Computed values

PET-OMat-S (machine-learned potential) run on SrNaIn2 (Fm-3m), -2.4% uniaxial strain along [110] (remark: without LO-TO splitting) finished: maximum zone-center phonon frequency (no LO-TO splitting) = 151 1/cm
LDA run on C₂ScTlZn (P4̄m2, No. 115), at 10 GPa (remark: doubtful) finished: density of states within about 0.2 eV of the Fermi energy = 0.108 states/eV per atom
PBEsol run on Nb₂O₈TiW (Cm, No. 8), -1.5% uniaxial strain parallel to [001] finished: density of states within about 0.4 eV of the Fermi energy = 0.302 states/eV per atom, E_strain = 2.361 meV per atom, axial stress under uniaxial loading (tensile positive) = -3.363 GPa
WC run on C₂TaTi (P4/mmm, No. 123) finished: E_f = -0.85 eV atom⁻¹